DFT results

the dissociation of adsorbed O2 into 2 O adatoms on Rh(211) with CH2CHCH2 preadsorbed at 2.8 nm⁻² (in-plane cell area 1.07 nm²) was studied in RPBE//rev-vdW-DF2 (remark: the layer rearranges into a higher form than its reference, and a lower one may exist), where its Ea of the reverse step, with the products adsorbed apart as the reference equals 1.97 eV.

the TiBr* to Ti* + Br* step over Al-terminated Al3Ti(110) pre-covered by Al(CH3) at 5.7 per nm² (in-plane cell area 1.4 nm²) was studied in r2SCAN+rVV10//rev-vdW-DF2 (remark: the same calculation in rev-vdW-DF2 missed its lab check on clean surfaces' barriers; the layer rearranges into a lower form than its reference; an adsorbed state may be short-lived; the layer has a lower arrangement that the search missed; the barrier may be too high, as the path starts above the reactants' lowest state; the saddle has no imaginary mode on a rigid slab; counts from the reactant's rearranged layer; the top may be too high, as its layer is in a higher form than the reactant's; the search may have missed a lower arrangement of the layer), where its Ea of the reverse step, with the products adsorbed apart as the reference equals 1.07 eV.

the reaction SiH2I2* → SiH2I* + I* on Si-terminated PtSi(011) (axes b < a < c) precovered with 6.3 I per nm² (in-plane cell area 1.58 nm²) was studied in RPBE//rev-vdW-DF2 (remark: the surface itself rearranges; the barrier may be too high, as the path starts above the reactants' lowest state; the layer rearranges into a higher form than its reference, and a lower one may exist), where its Ea of the reverse step, with the products adsorbed apart as the reference equals 0.47 eV.

the decomposition of surface-bound HCHO to surface-bound CH2 and O on Ru(0001) with 5.9 coadsorbed C2H5 per nm² (in-plane cell area 1.02 nm²) was studied in r2SCAN+rVV10//rev-vdW-DF2 (remark: the same calculation in rev-vdW-DF2 missed its lab check on clean surfaces' barriers; the layer rearranges into a higher form than its reference, and a lower one may exist), where its Ea of the reverse step, with the products adsorbed apart as the reference equals 2.22 eV.

Within RPBE//rev-vdW-DF2, the decomposition of HI* to H* and I* on the (10-12) surface of TaSi2, Si-terminated and precovered with 7.9 Si per nm² (in-plane cell area 1.53 nm²) (remark: the surface itself rearranges) is found to have an Ea of the reverse step, with the products adsorbed apart as the reference of 1.16 eV.

Si2H6* → SiH3SiH2* + H* on Co/Si-terminated CoSi(100) with 1.9 Cp/nm² preadsorbed (in-plane cell area 1.56 nm²) was studied in RPBE//rev-vdW-DF2, where its Ea of the reverse step, with the products adsorbed apart as the reference equals 0.62 eV and its saddle-point energy with respect to the gaseous reactant equals -0.97 eV.

Within rev-vdW-DF2, the dissociation of adsorbed N2 into 2 N adatoms on Ir(111) with NH preadsorbed at 7.8 nm⁻² (in-plane cell area 1.03 nm²) (remark: this method missed its lab check on clean surfaces' barriers; the layer has a lower arrangement that the search missed; the layer rearranges into a higher form than its reference, and a lower one may exist) is found to have an Ea of the reverse step, with the products adsorbed apart as the reference of 1.88 eV, a saddle-point energy with respect to the gaseous reactant of 3.07 eV and a transition-state energy relative to that on the clean surface, both referenced to the gas phase of 1.25 eV.

Si3H8(ads) → SiH3SiHSiH3(ads) + H(ads) on Ni-terminated δ-Ni2Si(100) (axes b < a < c), Si-precovered at 13.4 nm⁻² (in-plane cell area 1.05 nm²) was studied in r2SCAN+rVV10//rev-vdW-DF2 (remark: the same calculation in rev-vdW-DF2 missed its lab check on clean surfaces' barriers; the surface itself rearranges), where its Ea of the reverse step, with the products adsorbed apart as the reference equals 2.28 eV.

Within rev-vdW-DF2, the surface reaction CO2* → CO* + O* on NiSi (111), Ni/Si-terminated, carrying 8.6 CO per nm² beforehand (in-plane cell area 1.16 nm²) (remark: this method missed its lab check on clean surfaces' barriers; the layer rearranges into a higher form than its reference, and a lower one may exist; the surface itself rearranges) is found to have an Ea of the reverse step, with the products adsorbed apart as the reference of 0.76 eV.

Within r2SCAN+rVV10//rev-vdW-DF2, SiCl2* → SiCl* + Cl* on F-precovered, Si-terminated Mo3Si(110) (14.8 F/nm²) (in-plane cell area 1.35 nm²) (remark: the same calculation in rev-vdW-DF2 missed its lab check on clean surfaces' barriers; the surface itself rearranges; the layer rearranges into a higher form than its reference, and a lower one may exist; the layer has a lower arrangement that the search missed; the barrier may be too high, as the path starts above the reactants' lowest state; counts from the reactant's rearranged layer; the top may be too high, as its layer is in a higher form than the reactant's; may include a further rebuilding of the surface; only an estimate, as no saddle converged) is found to have an Ea of the reverse step, with the products adsorbed apart as the reference of 0.95 eV.

Within RPBE//rev-vdW-DF2, the reaction SiH2I2* → SiH2I* + I* on Si-terminated MnP-type RhSi(011) (axes b < a < c) precovered with 4.4 CH2CHCH2 per nm² (in-plane cell area 1.58 nm²) (remark: the layer rearranges into a higher form than its reference, and a lower one may exist; a lower path may have been missed; the saddle is mainly another motion than the bond's breaking) is found to have an Ea of the reverse step, with the products adsorbed apart as the reference of 2.24 eV and a saddle-point energy with respect to the gaseous reactant of 3.78 eV.

the reaction C2* → 2 C* on Ru/Si-terminated CsCl-type RuSi(110) precovered with 12.3 Si per nm² (in-plane cell area 0.97 nm²) was studied in RPBE//rev-vdW-DF2 (remark: the saddle has no imaginary mode on a rigid slab), where its Ea of the reverse step, with the products adsorbed apart as the reference equals 1.35 eV.